the gas-phase conversion of SiHI2CH3 to SiHI3 via protonolysis by HI with release of CH4 was studied in CCSD(T)//ωB97X-D3(BJ) (remark: the same calculation in ωB97M-V missed its lab check on activation energies; its basis overbinds saddles with such heavy atoms, so the barrier is probably too low), where its enthalpy of the singlet transition state relative to the separated reactants at 298 K equals 192.5 kJ/mol.
Within r2SCAN-D4//ωB97X-D3(BJ), the gas-phase protolysis NbClF4 + HCl → NbCl2F3 + HF (remark: the same calculation in ωB97M-V missed its lab check on activation energies; the saddle lies below the separated products) is found to have an enthalpy of the singlet transition state relative to the separated reactants at 298 K of 13.2 kJ/mol.